Computed values

crystal; symmetry; case; method; remark; result; experimental value
KLiCdO2; C2/m; -; LMBJ; -; effective mass of electrons 0.58 m_0; -
Rh5Ge; C2/m; -; DFT (r2SCAN); -; electronic density of states near the Fermi level (within about 0.2 eV) 1.101 states/eV per atom; -
PbO2; I41/amd; +2% biaxial strain parallel to (100); hybrid DFT (HSE06); doubtful; calculated E_gap 0.59 eV; unstrained PbO2 (β, P42/mnm): optical gap 1.7 eV
SrNi2SiGe; I4mm; -; DFT (LDA); -; electronic density of states near the Fermi level (within about 0.2 eV) 0.621 states/eV per atom; -
Ta7Mo; P4/mmm; +1% biaxial strain parallel to (001); DFT (r2SCAN); -; volume 17.9 Å^3/atom; -
C13H12N2O2; P-1; -; GW (G₀W₀@r2SCAN); -; calculated E_gap 5.19 eV; -
Cr2CoB2; Immm; -; PET-OMat-S (machine-learned potential); without LO-TO splitting; ω_max(Γ) 817 cm^-1; -
Rb2CdGeSe4; I-4; +4.5% shear strain between [100] and [001]; hybrid DFT (HSE06); -; effective mass of electrons 0.30 m_0; -